Ir5La7 [C2/m] by r²SCAN => shear modulus 21 GPa, Young's modulus (Y) 58 GPa
chalcopyrite magnesium germanium diphosphide by derived from AMSET without the carriers' screening of phonons (r²SCAN's bands fitted to HSE06's, with spin-orbit coupling), and from the phonons' Boltzmann equation (r²SCAN) => maximum p-type thermoelectric figure of merit at 900 K (κL scaled from 300 K) 0.252